Simulation summary

## Pd3Tl (Pm-3m)
r²SCAN results
ρ_calc: 13.12 g/cm³
atomization energy per atom: 3.81 eV atom⁻¹
density of states at the Fermi energy: 0.857 per eV per atom

## Ba2Ca3Si2N6 (C2/c, monoclinic)
r²SCAN results
ρ_calc: 4.21 g/cm³
atomization energy per atom: 4.99 eV atom⁻¹

## Pd5RhTe4 (P1, triclinic)
r²SCAN results
ρ_calc: 8.93 g/cm³
energy above the lowest-energy combination of other phases: 44 meV/atom
atomization energy per atom: 3.85 eV atom⁻¹
density of states at the Fermi energy: 0.44 per eV per atom

## Ca2GaSbO6 (R3, rhombohedral)
r2SCAN+rVV10 results
ρ_calc: 4.92 g/cm³
energy above the lowest-energy combination of other phases: 34 meV/atom
atomization energy per atom: 5.26 eV atom⁻¹

## RbB4CN3 (Pccn, orthorhombic)
r²SCAN results
ρ_calc: 2.35 g/cm³
energy above the lowest-energy combination of other phases: -6 meV/atom
atomization energy per atom: 6.28 eV atom⁻¹

## Al16O23 (C2)
r2SCAN+rVV10 results
ρ_calc: 3.94 g/cm³
energy above the lowest-energy combination of other phases: 50 meV/atom
atomization energy per atom: 6.48 eV atom⁻¹

## AsTeSe2 (P1, triclinic)
r2SCAN+rVV10 results
ρ_calc: 4.58 g/cm³
energy above the lowest-energy combination of other phases: 66 meV/atom
atomization energy per atom: 2.76 eV atom⁻¹

## Li3Co2Mn3O8 (Fmm2, orthorhombic)
r2SCAN+U results
ρ_calc: 4.76 g/cm³
energy above the lowest-energy combination of other phases: 57 meV/atom